Computed values

amorphous In-Ga-Zn oxide (In:Ga:Zn = 2:1:3), In atom (bonded to 6 O; 3.85 Å from the defect) at an O vacancy (charge +2; the missing O was bonded to 2 In and 1 Zn; nearest metals In at 2.3 Å, In at 2.5 Å, Zn at 2.8 Å, Ga at 2.9 Å and Ga at 3.0 Å)
functional: LAK on r2SCAN geometries
remark: such values missed their lab check, which had only other elements; a learned potential made the glass
C_Q(¹¹⁵In): -132 MHz

4H-SiC (space group No. 186), C–Ti defect pair (C_{i}–Ti_{Si}), 4H polytype, charge -1, spin 1/2, on the quasi-cubic site of Si, about Cs symmetry, nucleus: Ti with 5 C at 1.91 to 2.09 Å, part of the defect, 1.91 Å from the atom with the most spin
functional: DFT-HSE06
net spin within the atom's Voronoi cell: 0.125 electrons
l = 0 projected spin population in the atom's PAW sphere: 0.001 electrons
PAW-sphere p spin population of the atom: 0.001 electrons
d-projected spin magnetization within the atom's PAW sphere: 0.120 electrons

the reaction Ru(acac)2(CO)2(g) + 5 O2(g) → Ru(s) + 4 CO2(g) + 8 CO(g) + 7 H2(g), acac: acetylacetonate
functional: ωB97M(2) with measured sublimation enthalpies
remark: the same calculation in ωB97M-V missed its lab check
ΔrH(298 K): -13.30 eV

gas-phase conversion of Ta(CH3)Cl2F2 to TaCl2F3 via protonolysis by HF with release of CH4
functional: ωB97X-D3(BJ)
entropy of activation at 298 K and 1 bar (singlet pathway, from separated reactants): -159.3 J/(mol K)
ZPE contribution to ΔH‡ relative to the separated reactants on the singlet surface: 2.4 kJ mol⁻¹

the reaction cyclo[CH(Si)CHCHCHCH]* → (Cp)* + Si* on Si-terminated Mo5Si3(110)
functional: RPBE//rev-vdW-DF2
remark: not checked against measurements
reaction energy at infinite separation of the adsorbed species: 0.56 eV

amorphous In-Ga oxide (In:Ga = 1:2), O atom (neighbours Ga at 1.82 Å (which has 4 O), In at 2.13 Å (5 O), In at 2.15 Å (6 O)), defect-free, quenched sample 2, 1 eV broadening, energy scale calibrated to ZnO's measured peak
functional: LAK with a full core hole on r2SCAN geometries
remark: not checked against measurements; a learned potential made the glass
O K-edge absorption cross section at the 1st of 2 peaks: 1.25 Mb
O K-edge XAS peak cross-section (peak 2 of 2): 0.83 Mb

reaction acac* → CH3CCHC(CH3)O* + O* on Co/Si-terminated CoSi2(110), acac: acetylacetonate
functional: harmonic transition-state theory on optB88-vdW//rev-vdW-DF2
remark: the same calculation in rev-vdW-DF2 missed its lab check on barriers
decadic logarithm of the forward rate coefficient in s⁻¹ at 200 °C: 7.2
decadic logarithm of the forward rate coefficient in s⁻¹ at 300 °C: 8.2
decadic logarithm of the forward rate coefficient in s⁻¹ at 400 °C: 8.9
lg(k_rev/s⁻¹) at 300 °C, site-normalised, unit coverages: -3.4

amorphous mixed oxide of indium, gallium and zinc in the atomic proportions 3:2:1, Zn atom (bonded to 5 O; to 4 O without the defect; 3.38 Å from the defect) at an O vacancy holding one H (charge -1; as H on metal; the missing O was bonded to 1 In, 2 Ga and 1 Zn; nearest metals Ga at 1.8 Å, Ga at 2.2 Å, In at 2.5 Å, Ga at 3.0 Å and Zn at 3.2 Å)
functional: DFT-r2SCAN
remark: such values missed their lab check; a learned potential made the glass; it may ionize in a larger cell; metals trap two of the electrons, and in HSE06 such forms are almost never as stable as charge +1; includes a lasting rearrangement of the glass; the sign means little, as η is near 1
C_Q(⁶⁷Zn): 20.2 MHz
ηQ: 0.98

TiAl (space group P4/mmm), Ar migration by the interstitial mechanism, in the slowest direction, along [001]
functional: RPBE + harmonic transition-state theory on rescaled r2SCAN geometries and vibrations
remark: not checked against measurements; run without spin, though r2SCAN would give the crystal moments; most of the impurity would be trapped at vacancies, so a measured diffusivity would be lower; reaching this path from the most stable site may cost more
log10 of the diffusion coefficient in m²/s at 100 °C: -20.5
log10 of the diffusion coefficient in m²/s at 400 °C: -13.9
log10 of the diffusion coefficient in m²/s at 800 °C: -10.9
Arrhenius activation energy Ea of diffusion at 400 °C: 1.10 eV
log10 D0 (D0 in m²/s, T = 400 °C): -5.6

ordered Hf0.5Zr0.5O2 (space group No. 7), oxygen divacancy (V_{O}–V_{O}), on the O site with 2 Hf + 1 Zr neighbours at a mean 2.11 Å and the O site with 2 Hf + 2 Zr neighbours at a mean 2.19 Å, net spin 1 μB at charge +3 and 0 μB at charge +2, in a metastable form at charge +3
functional: DD-r2SCAN
remark: one charge is never the lowest (negative U); the pair isn't bound at some charges
configuration-coordinate difference ΔQ between the q = +3 and q = +2 equilibrium geometries: 2.69 amu^½ Å
max. atomic displacement, +3/+2: 0.11 Å

otherwise hydrogen-covered silicon (110) surface, reaction AsH3(g) → AsH2* + H* (dissociative adsorption) at two top atoms that face each other across a trough (bare Si and bare Si), 1.25 nm² cell
functional: RPBE//r2SCAN+rVV10
remark: not checked against measurements
pre-reaction adsorption energy, negative when bound: 0.11 eV
energy of the product relative to the separated reactants: -2.09 eV

bare, unpassivated (001) surface of the C54 polymorph of TiSi2, S atom (bonded to 2 Si and 2 Ti of the surface) of adsorbed atomic S, coverage 0.64 per nm²
functional: PBEsol ΔSCF on r2SCAN+rVV10 geometries
remark: its lab check passed, but had no case like this; the thin slab distorts; the surface is metastable, as it has a lower form
S 2p3/2 core-level binding energy relative to EF (calibrated against one experimental peak): 162.54 eV

SiO2-covered Si(111) (model #2), O atom (bonded to 1 Si at 1.55 Å; 0.0 Å from the defect's centre; 0.8 Å into the amorphous SiO2 from the interface) at an O dangling bond (backed by one Si) (charge -1; 0.8 Å into the amorphous SiO2 from the interface) in a stack
functional: r2SCAN ΔSCF on HSE06 geometries
remark: atoms' shifts narrowly missed their lab check; one small model of the interface
ΔBE(O 1s) vs. the interior mean of defect-free amorphous SiO2: -5.38 eV

Cl loss from SiH2Cl2* to give SiH2Cl* and Cl* on the Si-terminated (110) facet of Mo3Si already carrying 17.7 Mo adatoms per nm², 1.35 nm² cell
functional: RPBE//rev-vdW-DF2
remark: an adsorbed state may be short-lived; it may split as it lands; a reactant or product has no intact minimum; further bonds break past the saddle
forward barrier Ea,fwd, referenced to the adsorbed reactant: 0.04 eV

the transition state of the gas-phase protolysis Co(CH2CHCH2)(CO)3 + H2O2 → Co(OOH)(CO)3 + CH3CHCH2, triplet path
functional: ωB97X-D3(BJ)
breaking Co–C bond length: 2.24 Å
Mayer bond order of the scissile cobalt–carbon bond: 0.64
breaking H–O bond length: 1.21 Å
Mayer bond order of the scissile hydrogen–oxygen bond: 0.44
length of the developing cobalt–oxygen bond: 2.20 Å
Mayer bond index for the forming Co-O bond: 0.31

amorphous Ta2O5 with 4.7 OH per nm², reaction O-Ti(OiPr)3* + H2O → O-Ti(OH)(OiPr)2* + iPrOH (co-reactant's ligand exchange; following O-H* + Ti(OiPr)4 → O-Ti(OiPr)3* + iPrOH; the grafted Ti is bonded to two O and one OH of the surface), 1.27 nm² cell
functional: transition-state theory on HSE06-D3(BJ)//r2SCAN+rVV10
remark: r2SCAN+rVV10 missed its lab check on barriers; one patch of a glass that a learned potential made; the barrier may be largely the molecule's release from another site; the products lie above the transition state
log10(rate/s⁻¹) per free site from the gas at 1 Torr, 100 °C: -1.5
log10(rate/s⁻¹) per free site from the gas at 1 Torr, 200 °C: -0.8
log10(rate/s⁻¹) per free site from the gas at 1 Torr, 300 °C: -0.3
log10(rate/s⁻¹) per free site from the gas at 1 Torr, 400 °C: 0.1
log10 of the surface reaction rate constant in s⁻¹, starting from the adsorbed state, at 100 °C: 1.6
log10 of the surface reaction rate constant in s⁻¹, starting from the adsorbed state, at 200 °C: 3.9

bare β-Ga2O3(010), C atom (in C4H12N2Si; bonded to 3 H and N; C-N 1.49 Å; one of 3 alike) of reacted SiH(NMe2)3 (split into C4H12N2Si (on Ga and O), H (on Ga) and C2H6N (on Ga)), coverage 0.73 per nm²
functional: HSE06 ΔSCF on r2SCAN+rVV10 geometries
remark: its lab check passed, but had no case like this; the surface is metastable, as it has a lower form; other products may be lower
EB(C 1s) (adsorbate-free surface E_vac = 0, calibrated to one experimental line): 291.43 eV

Ta–O bond scission in aqueous TaO(OH)2-OTaO(OH)2, a molecular model of Ta2O5, by H2O with the aid of NH3, 3 further explicit waters, etchant at 1 mol/L, hydrolysis
functional: ωB97M-V/SMD//B3LYP-D4
remark: this method missed its lab check; the change with temperature is unreliable; rough, as its top isn't a saddle; the metal has fewer neighbors than in many solids, so may react far more easily than its film; the metal may hold too few waters; ωB97M-V's barriers on metals are below measured ones; forms with a further bridge, which can be much lower, were left out
base-10 logarithm of the per-bond Eyring rate in s⁻¹ at 80 °C and an etchant concentration of 1 mol L⁻¹: 2.9

hydroxylated α-quartz SiO2(10-10) with 7.6 vicinal silanols nm⁻², etch step (*O)Si(OH)3 + H2O(g) → *OH + Si(OH)4(g) (H2O breaking the last Si-O back bond, with a neighbouring group of the surface as the proton's relay; once the site has reacted with 2 H2O), 1.31 nm² cell
functional: r2SCAN+rVV10
E_HOMO − E_vac of the slab (after the step, any gaseous product desorbed): -8.55 eV
lowest unoccupied orbital energy ε_LUMO of the slab relative to E_vac (post-step, any volatile product removed): -2.22 eV
outward surface dipole change per cell from before to after the step, with any gas-phase product removed: -0.43 e Å

α-AlF3 (space group R-3c), O on F's site
functional: DFT-HSE06
remark: a charge may not be stable; the carriers may be the host's own; not checked against measurements
highest stable defect charge state: 2 e

an extra Ge atom in hydrogenated amorphous silicon, with 10% H, charge 0, mean over cells' lowest sites
functional: PBEsol on r2SCAN geometries
remark: not checked against measurements; a learned potential made the glass
solution energy referenced to bulk Ge: -0.36 eV
solution energy (atomic Ge reference): -4.51 eV

reaction H2* → 2 H* on Ru/Si-terminated CsCl-type RuSi(110) precovered with 14.4 Si per nm², 0.97 nm² cell
functional: harmonic transition-state theory on optB88-vdW//rev-vdW-DF2
remark: the same calculation in rev-vdW-DF2 missed its lab check on clean surfaces' barriers; the surface itself rearranges
lg(k_rev/s⁻¹) at 300 °C, site-normalised, unit coverages: 0.7

extra Si atom at an interstitial site near the SiO2/Si3N4 interface, 2.3 Å into the amorphous Si3N4 from interface 1, bonded to 2 N at charge +2, bonded to 1 N + 3 Si at charge -2
functional: HISS
remark: one site in one model; includes a wider rearrangement of the stack; its rebonding leaves an atom further out short of a bond; the same calculation in HSE06 missed its lab check
U_eff = E(q+1) + E(q−1) − 2E(q) at q = 0: 0.42 eV

wurtzite GaN (space group P63mc), P on N's site next to a vacancy of Ga, net spin 0 μB at charge -1 and 1 μB at charge -2
functional: HISS
remark: the same atoms are lower as another defect; a lower electronic state was found; such values missed their lab check
photoluminescence linewidth at 0 K for recombination of a valence-band hole with the defect in charge state -2: 0.31 eV

amorphous mixed oxide of indium, gallium and zinc in the atomic proportions 2:3:1, Zn atom (bonded to 4 O; 3.42 Å from the defect) at an O vacancy with one H 2.5 Å away (charge -1; as H on metal; the missing O was bonded to 2 Ga and 1 Zn; the metals nearest to the vacant site are Ga at 1.4 Å, Zn at 1.6 Å, Ga at 2.9 Å, Ga at 3.4 Å and Zn at 3.4 Å)
functional: HSE06 on r2SCAN geometries
remark: such values missed their lab check; a learned potential made the glass; metals trap two of the electrons, and in HSE06 such forms are almost never as stable as charge +1
C_Q(⁶⁷Zn): 17.1 MHz

α-Al2O3 (space group R-3c), Re on Al's site, net spin 2 μB at charge +2 and 3 μB at charge +1
functional: DFT-HSE06
remark: such values missed their lab check
E_rel (q = +2, from the q = +1 geometry): 1.09 eV
dimensionless Huang–Rhys coupling constant S for the defect relaxing in charge state +2 from its charge +1 geometry: 13
ħΩ (charge +2, +2/+1 configuration coordinate): 75 meV
E_rel (q = +1, from the q = +2 geometry): 1.19 eV
dimensionless Huang–Rhys coupling constant S for the defect relaxing in charge state +1 from its charge +2 geometry: 14
ħΩ (charge +1, +2/+1 configuration coordinate): 77 meV

non-crystalline In-Zn oxide of metal composition In:Zn = 5:1, O atom (bonded to 4 In; 3.88 Å from the defect) at interstitial H (charge +1; as a hydroxyl; nearest metals Zn at 2.5 Å, In at 2.6 Å, In at 2.6 Å, In at 3.0 Å and Zn at 3.2 Å)
functional: DFT-r2SCAN
remark: not checked against measurements; a learned potential made the glass; without the cell's charged background, about 0.2 eV higher per unit of positive charge; with the core hole its sign may differ
O 1s XPS binding energy shift (initial-state approximation) referenced to the mean of all O sites in the defect-free film: -0.10 eV
O 1s BE shift (initial state only, same atom, defective minus pristine): 0.10 eV

single quintuple layer of In2S2Se in the α-In2Se3 type with S-In-S-In-Se atomic sheets from the bottom, the polar form is the one with its fourfold metal below, in the reversed form with its fourfold metal above, on the polar form's lattice
functional: DFT-PBEsol
remark: not checked against measurements
valence band edge referenced to the upper vacuum level: -5.447 eV
conduction band minimum relative to the top vacuum level: -4.019 eV

c-BN, Mg dopant on a B site, net spin 1 μB at charge 0 and 0 μB at charge -1
functional: DD-r2SCAN
remark: from an extrapolated curve; such values missed their lab check
E_rel (q = 0, from the q = -1 geometry): 0.42 eV
dimensionless Huang–Rhys coupling constant S for the defect relaxing in charge state 0 from its charge -1 geometry: 3.7

Ni(CH2CHCH2)2 adsorbed on Si-terminated NiSi2(111) precovered with 15.6 Ni per nm², 1.15 nm² cell
functional: RPBE//rev-vdW-DF2
remark: the same calculation in rev-vdW-DF2 missed its lab check on clean surfaces; an adsorbed state may be short-lived; it binds differently on the clean surface
change in E_ads with respect to the pristine surface (positive = less strongly bound): 0.84 eV

the reaction Ir(MeCp)(chd)* + O* → Ir(cyclo[C(CH2)CHCHCHCH])(chd)* + OH* on Ir(211) precovered with 7.7 O per nm², 1.82 nm² cell, chd: 1,3-cyclohexadiene
functional: optB88-vdW//rev-vdW-DF2
remark: the same calculation in rev-vdW-DF2 missed its lab check on clean surfaces' barriers; an adsorbate's ring lies on the surface, and has nearly left its metal; an adsorbed state may be short-lived; the barrier may be too low, as DFT didn't follow the whole path
transition-state energy relative to the separately adsorbed reactants: 0.72 eV

Mo adatom on Al(111)
functional: DFT-PBEsol
remark: the same calculation in r2SCAN+rVV10 missed its lab check on barriers; the search for paths was incomplete; a lower route may have been missed; functionals disagree on its spin
exchange-mechanism migration barrier of the adatom at the surface: 0.150 eV